Simulation summary

bare TiN(100), reaction Mo(cht)(CO)3 → C10H7MoO3* + H* (by C-H scission, on the surface's metal atoms; Mo(cht)(CO)3 = tricarbonyl(cycloheptatriene)molybdenum) at a full inhibitor layer of pyridine (bound by pyridine → C5H4N* + ½ H2; 4.5 per nm²), 1.78 nm² cell, gas at 10 Pa by transition-state theory on optB88-vdW//r2SCAN+rVV10 (remark: not checked against measurements; a higher saddle may lie on the way; its electronic state is in doubt; other bonds change too; with estimated vibrations) -> log10 of the net rate per site in s⁻¹ at 150 °C, for this reaction in the absence of competing ones -32.8, log10 of the net rate per site in s⁻¹ at 250 °C, for this reaction in the absence of competing ones -27.1, log10 of the net rate per site in s⁻¹ at 350 °C, for this reaction in the absence of competing ones -23.3
clean (110) surface of tungsten, reaction [C6H5N]H* + Ta(NtBu)(NMe2)3 → [C6H5N]Ta(NtBu)(NMe2)2* + HNMe2 (Ta(NtBu)(NMe2)3 = (tert-butylimido)tris(dimethylamido)tantalum) at a full inhibitor layer of aniline (bound by aniline → C6H6N* + ½ H2; 2.7 per nm²), supercell area 1.48 nm², p_gas = 10 Pa by transition-state theory on optB88-vdW//r2SCAN+rVV10 (remark: not checked against measurements; with estimated vibrations) -> log10 of the net rate per site in s⁻¹ at 150 °C, for this reaction in the absence of competing ones -8.4, log10 of the net rate per site in s⁻¹ at 250 °C, for this reaction in the absence of competing ones -8.1, log10 of the net rate per site in s⁻¹ at 350 °C, for this reaction in the absence of competing ones -7.9
2×1 reconstruction of the Si0.5Ge0.5 (100) surface terminated with one hydrogen per dimerized atom, reaction MoCl5 → MoCl5* (in which the surface's Si-Ge bond parts), supercell area 1.22 nm², p_gas = 10 Pa by transition-state theory on HSE06-D3(BJ)//r2SCAN+rVV10 (remark: r2SCAN+rVV10 missed its lab check on sticking probabilities; a structure isn't fully relaxed; one random arrangement of the alloy; other bonds change too; the product can fall back, so it assumes a further step that takes 1 s; with estimated vibrations) -> log10 of the net rate per site in s⁻¹ at 150 °C, for this reaction in the absence of competing ones -2.2, log10 of the net rate per site in s⁻¹ at 250 °C, for this reaction in the absence of competing ones -4.3, log10 of the net rate per site in s⁻¹ at 350 °C, for this reaction in the absence of competing ones -5.7, log10 of the net rate per site in s⁻¹ at 450 °C, for this reaction in the absence of competing ones -6.8
bare Ru(0001), reaction Ru(tmm)(CO)3 → Ru(tmm)(CO)2* + CO* (Ru(tmm)(CO)3 = tricarbonyl(trimethylenemethane)ruthenium) at a full inhibitor layer of butyl(dimethylamino)dimethylsilane (bound by SiMe2(nBu)(NMe2) → SiC8H20N* + ½ H2; 1.9 per nm²), 1.57 nm² cell, gas at 10 Pa by transition-state theory on optB88-vdW//r2SCAN+rVV10 (remark: not checked against measurements; from a constrained structure, not a true saddle; the inhibitors move aside, over an unknown barrier; the rate leaves out the wait in a deeper state, so may be far too fast; the top may be a constrained point on the way into the layer; with estimated vibrations) -> log10 of the net rate per site in s⁻¹ at 150 °C, for this reaction in the absence of competing ones 1.3, log10 of the net rate per site in s⁻¹ at 250 °C, for this reaction in the absence of competing ones 0.7, log10 of the net rate per site in s⁻¹ at 350 °C, for this reaction in the absence of competing ones 0.4
amorphous MoO3 with 4.1 OH per nm² (a model of molybdenum's native oxide), carrying the product of O-H* + MoCl5 → O-MoCl4* + HCl (with that O pulled off the surface), reaction MoOCl4* + H2 → MoHCl4(OH)*, supercell area 1.46 nm², p_gas = 10 Pa by transition-state theory on HSE06-D3(BJ)//r2SCAN+rVV10 (remark: not checked against measurements; from a constrained structure, not a true saddle; one patch of a glass that a learned potential made; the precursor's own reaction is doubtful; the product can fall back, so it assumes a further step that takes 1 s; with estimated vibrations) -> log10 of the net rate per site in s⁻¹ at 150 °C, for this reaction in the absence of competing ones -22.7, log10 of the net rate per site in s⁻¹ at 250 °C, for this reaction in the absence of competing ones -18.7, log10 of the net rate per site in s⁻¹ at 350 °C, for this reaction in the absence of competing ones -17.3, log10 of the net rate per site in s⁻¹ at 450 °C, for this reaction in the absence of competing ones -16.3
amorphous HfO2 film surface with an areal OH density of 6.7/nm², reaction O-H* + Hf(NMe2)4 → O-Hf(NMe2)3* + HNMe2 (Hf(NMe2)4 = tetrakis(dimethylamido)hafnium) at a full inhibitor layer of isopropanol (bound by iPrOH + OH* → C3H7O* + H2O; 5.0 per nm²), less one molecule per cell,, supercell area 1.19 nm², p_gas = 10 Pa by transition-state theory on r2SCAN+rVV10 (remark: not checked against measurements; one patch of a glass that a learned potential made; with estimated vibrations) -> log10 of the net rate per site in s⁻¹ at 150 °C, for this reaction in the absence of competing ones -26.3, log10 of the net rate per site in s⁻¹ at 250 °C, for this reaction in the absence of competing ones -22.3, log10 of the net rate per site in s⁻¹ at 350 °C, for this reaction in the absence of competing ones -19.6
amorphous WO3 with 4.1 OH per nm² (a model of tungsten's native oxide), carrying the product of Mo(C6H6)2 → Mo(C6H6)* + C6H6, reaction Mo(C6H6)* + H2 → MoH(C6H6)* + H* (with that H on an atom that held the fragment), 1.46 nm² cell, gas at 10 Pa by transition-state theory on rev-vdW-DF2//r2SCAN+rVV10 (remark: not checked against measurements; a higher saddle may lie on the way; a lower path may exist; a spin crossing wasn't calculated; its electronic state is in doubt; one patch of a glass that a learned potential made; the precursor's own reaction is doubtful; the product can fall back, so it assumes a further step that takes 1 s; with estimated vibrations) -> log10 of the net rate per site in s⁻¹ at 150 °C, for this reaction in the absence of competing ones -12.3, log10 of the net rate per site in s⁻¹ at 250 °C, for this reaction in the absence of competing ones -11.7, log10 of the net rate per site in s⁻¹ at 350 °C, for this reaction in the absence of competing ones -11.3, log10 of the net rate per site in s⁻¹ at 450 °C, for this reaction in the absence of competing ones -11.0
SiOCH, modeled as methylated amorphous SiO2 with 2.8 Si-CH3 and 1.4 OH per nm², reaction O-H* + AlHMe2 → O-AlMe2* + H2 (AlHMe2 = hydridodimethylaluminium) at a full inhibitor layer of (dimethylamino)trimethylsilane (bound by SiMe3(NMe2) + H* → SiC3H9* + C2H7N; 0.7 per nm²), supercell area 1.45 nm², p_gas = 10 Pa by transition-state theory on optB88-vdW//r2SCAN+rVV10 (remark: not checked against measurements; one patch of a glass that a learned potential made; the slab may have a lower form; with estimated vibrations) -> log10 of the net rate per site in s⁻¹ at 150 °C, for this reaction in the absence of competing ones -5.5, log10 of the net rate per site in s⁻¹ at 250 °C, for this reaction in the absence of competing ones -4.8, log10 of the net rate per site in s⁻¹ at 350 °C, for this reaction in the absence of competing ones -4.2
clean (0001) surface of cobalt, reaction MoO2Cl2 → MoO2Cl2* (between the inhibitors) at a full inhibitor layer of butanal (bound by butanal → C4H7O* + ½ H2; 6.1 per nm²), less one molecule per cell,, supercell area 1.47 nm², p_gas = 10 Pa by transition-state theory on optB88-vdW//r2SCAN+rVV10 (remark: not checked against measurements; from a constrained structure, not a true saddle; the inhibitors move aside, over an unknown barrier; the product can fall back, so it assumes a further step that takes 1 s; the reference layer relaxed to a lower form; the top may be a constrained point on the way into the layer; with estimated vibrations) -> log10 of the net rate per site in s⁻¹ at 250 °C, for this reaction in the absence of competing ones -3.3, log10 of the net rate per site in s⁻¹ at 400 °C, for this reaction in the absence of competing ones -3.5, log10 of the net rate per site in s⁻¹ at 550 °C, for this reaction in the absence of competing ones -5.2
amorphous Si3N4 with 4.3 NH2 and 4.3 NH per nm², reaction [C2H4S2]H* + Ru(EtCp)2 → [C2H4S2]Ru(EtCp)* + EtCpH (Ru(EtCp)2 = bis(ethylcyclopentadienyl)ruthenium) at a full inhibitor layer of 1,2-ethanedithiol (bound by ethanedithiol + NH2* → C2H5S2* + NH3; 3.4 per nm²), less one molecule per cell,, 1.16 nm² cell, gas at 10 Pa by transition-state theory on ωB97M-V//r2SCAN+rVV10 (remark: not checked against measurements; a lower path may exist; its edge-sharing tetrahedra may be unusually reactive; one patch of a glass that a learned potential made; the product can fall back, so it assumes a further step that takes 1 s; the reference layer relaxed to a lower form; the slab has a lower form; with estimated vibrations) -> log10 of the net rate per site in s⁻¹ at 150 °C, for this reaction in the absence of competing ones -15.5, log10 of the net rate per site in s⁻¹ at 250 °C, for this reaction in the absence of competing ones -14.3, log10 of the net rate per site in s⁻¹ at 350 °C, for this reaction in the absence of competing ones -11.9
H-passivated Ge(100)-2×1 with each dimer atom bonded to one H, reaction Ge-H* + PH2(tBu) → Ge-PH(tBu)* + H2 (PH2(tBu) = (tert-butyl)phosphine), supercell area 1.28 nm², p_gas = 10 Pa by transition-state theory on optB88-vdW//r2SCAN+rVV10 (remark: r2SCAN+rVV10 missed its lab check on sticking probabilities; with estimated vibrations) -> log10 of the net rate per site in s⁻¹ at 150 °C, for this reaction in the absence of competing ones -16.1, log10 of the net rate per site in s⁻¹ at 250 °C, for this reaction in the absence of competing ones -13.0, log10 of the net rate per site in s⁻¹ at 350 °C, for this reaction in the absence of competing ones -10.9, log10 of the net rate per site in s⁻¹ at 450 °C, for this reaction in the absence of competing ones -9.4
bare Pnma-NiSi(010) (b < a, c), reaction [C4H9S]* + MoO2Cl2 → Cl* + [C4H9S]MoO2Cl at a full inhibitor layer of butanethiol (bound by BuSH → C4H9S* + H*; 4.4 per nm²), supercell area 1.13 nm², p_gas = 10 Pa by transition-state theory on optB88-vdW//r2SCAN+rVV10 (remark: not checked against measurements; from a constrained structure, not a true saddle; the products lie above the transition state; the separated products may be too high; the slab has a lower form; the top is only an upper limit; the top may be a constrained point on the way into the layer; with estimated vibrations) -> log10 of the net rate per site in s⁻¹ at 400 °C, for this reaction in the absence of competing ones 0.7
clean (100) surface of copper, reaction HfCl4 → HfCl3* + Cl* at a full inhibitor layer of butanethiol (bound by BuSH → C4H9S* + ½ H2; 5.9 per nm²), supercell area 1.01 nm², p_gas = 10 Pa by transition-state theory on optB88-vdW//r2SCAN+rVV10 (remark: not checked against measurements; an inhibitor lifts off the surface, over an unknown barrier; includes a rearrangement of the surface; the inhibitors move aside, over an unknown barrier; the product can fall back, so it assumes a further step that takes 1 s; with estimated vibrations) -> log10 of the net rate per site in s⁻¹ at 150 °C, for this reaction in the absence of competing ones -23.4, log10 of the net rate per site in s⁻¹ at 250 °C, for this reaction in the absence of competing ones -21.2, log10 of the net rate per site in s⁻¹ at 350 °C, for this reaction in the absence of competing ones -19.7
bare Mo(110), reaction Ru(tmm)(CO)3 → Ru(tmm)(CO)3* (between the inhibitors; Ru(tmm)(CO)3 = tricarbonyl(trimethylenemethane)ruthenium) at a full inhibitor layer of ethanol (bound by EtOH → C2H5O* + ½ H2; 5.9 per nm²), less one molecule per cell,, 1.54 nm² cell, gas at 10 Pa by transition-state theory on optB88-vdW//r2SCAN+rVV10 (remark: not checked against measurements; a lower path may exist; from a constrained structure, not a true saddle; the inhibitors move aside, over an unknown barrier; the reference layer relaxed to a lower form; the top may be a constrained point on the way into the layer; with estimated vibrations) -> log10 of the net rate per site in s⁻¹ at 150 °C, for this reaction in the absence of competing ones -10.8, log10 of the net rate per site in s⁻¹ at 250 °C, for this reaction in the absence of competing ones -9.3
amorphous Al2O3 with 7.2 OH per nm², reaction C7H18NO3Si* + H* → C7H19NO3Si at a full inhibitor layer of (3-aminopropyl)triethoxysilane (bound by APTES + H* → SiC7H18NO2* + C2H6O; 0.9 per nm²), 1.11 nm² cell by transition-state theory on r2SCAN+rVV10 (remark: this method missed its lab check on layers' densities and losses; one patch of a glass that a learned potential made; the slab has a lower form) -> log10 of the net rate per site in s⁻¹ at 150 °C, for this reaction in the absence of competing ones -9.5, log10 of the net rate per site in s⁻¹ at 250 °C, for this reaction in the absence of competing ones -3.7, log10 of the net rate per site in s⁻¹ at 350 °C, for this reaction in the absence of competing ones 0.3, log10 of the net rate per site in s⁻¹ at 450 °C, for this reaction in the absence of competing ones 3.1
hydroxylated m-ZrO2(-111) with 4.5 bridging OH/nm², reaction Zr(NMe2)4 → Zr(NMe2)3* + NMe2* (Zr(NMe2)4 = tetrakis(dimethylamido)zirconium) at a full inhibitor layer of butanethiol (bound by BuSH + OH* → C4H9S* + H2O; 3.0 per nm²), less one molecule per cell,, supercell area 1.33 nm², p_gas = 10 Pa by transition-state theory on rev-vdW-DF2//r2SCAN+rVV10 (remark: not checked against measurements; a lower path may exist; from a constrained structure, not a true saddle; in the adsorbed product the ligand only bridges to the surface; the product can fall back, so it assumes a further step that takes 1 s; the rate leaves out the wait in a deeper state, so may be far too fast; the top may be a constrained point on the way into the layer; the top of the way in, as none of the reaction's own was located; with estimated vibrations) -> log10 of the net rate per site in s⁻¹ at 150 °C, for this reaction in the absence of competing ones -4.2, log10 of the net rate per site in s⁻¹ at 250 °C, for this reaction in the absence of competing ones -7.5, log10 of the net rate per site in s⁻¹ at 350 °C, for this reaction in the absence of competing ones -9.7